Computed values

α-Al2O3 in R-3c, Hf on Al's site next to interstitial H, charge -1, spin 1/2, about C1 symmetry, nucleus: O with 3 Al at 1.81 to 1.91 Å and 1 Hf at 2.09 Å, 2.09 Å from the atom with the most spin by DFT-HSE06 => isotropic ¹⁷O HFCC 1.87 MHz, ¹⁷O dipolar hyperfine coupling T (A∥ = a_iso + 2T) -5.39 MHz, spin density integrated over the atom's Voronoi cell 0.060 electrons, p-projected spin magnetization within the atom's PAW sphere 0.012 electrons